- rhombohedral As15Ga15MnSe (10-10) (space group R3m, no. 160): r²SCAN E_surf 0.92 J m-2
- Pb3Ge2O10 (space group C2/m): HSE06 calculated electronic band gap 0.88 eV